When V2Ti2C3 in #12 is calculated with DFT (r2SCAN), the mean Bader atomic volume of titanium is 9.0 Å³, the mean Bader atomic volume of vanadium is 10.3 Å³ and the mean Bader atomic volume of carbon is 12.3 Å³.